First-principles data

compound & space group & case & theory & defect formation enthalpy ΔH$_f$ [eV] \\
\hline
B6 Ca1 W2 & Immm & neutral antisite Ca on the W sublattice, 27-atom supercell, referenced to the pure elements & PET-MAD-S 1.6 (machine-learned potential) & 4.02 \\